First-principles data

[PBEsol+DMFT] thortveitite-type Mn2P2O7 in C2/m, Fe substituting for Mn, 1 in 8 (remark: not the ground state): largest lasting magnetic moment of any d shell in the paramagnetic regime = 4.874 μ_B, instantaneous d-shell moment (maximum over sites) = 4.887 μ_B
[LDA] InB26P27 in F-43m, #216: calculated maximum gap around the Fermi energy = 0.861 eV, calculated energy separation between the highest filled and lowest empty states = 0.861 eV
[r2SCAN+rVV10] La3MnAlS7 in P6_3, #173 (remark: not the ground state): maximum atom-resolved spin moment = 4.299 μ_B
[DD-r2SCANH] InGa7P2As6 in Cmm2, Sb substituting for As (site 3 of 3), 1 in 12: calculated maximum gap around the Fermi energy = 1.310 eV, calculated energy separation between the highest filled and lowest empty states = 1.310 eV
[PBEsol] Ba2LuWO6 in Fm-3m: near-Fermi-level density of states (DOS, window half-width ≈ 0.2 eV) = 0.276 states/eV per atom, Hill shear modulus = 86.42 GPa, aggregate Young's modulus Y (VRH) = 219.7 GPa, elastic tensor component C11 = 321.6 GPa, elastic tensor component C12 = 78.93 GPa, elastic tensor component C44 = 68.67 GPa
[HISS] CaScGa in P4/nmm, #129, neutral calcium vacancy, calculated in a cell of 24 atoms: near-Fermi-level density of states (DOS, window half-width ≈ 0.4 eV) = 0.619 states/eV per atom
[HSE06] triclinic CaGe2O5: calculated maximum gap around the Fermi energy = 4.625 eV, calculated energy separation between the highest filled and lowest empty states = 4.625 eV
[HSE06] Sr3ZrAl2O9 in P-3m1, #164: near-Fermi-level density of states (DOS, window half-width ≈ 0.4 eV) = 0.392 states/eV per atom
[PBEsol] Ti4Ni3PtGe4 in P-43m, #215: average volume per atom = 15.3 Å3/atom
[r2SCAN+SOC] Y4ZnGa3 in Imm2, #44 (remark: doubtful: it includes the strain energy of another functional's geometry): formation energy from the elements = -0.67 eV per atom
[r2SCAN] (11-20) KIrF6 surface in R-3m, #166, 11.4 Å thick film: surface energy γ = 0.11 J m⁻²
[HSE06] BaAuAl2Ge in I4mm, #107, neutral germanium vacancy, pure-element reservoirs, 25-atom supercell (remark: doubtful: it includes the strain energy of another functional's geometry): formation energy E_f = 2.09 eV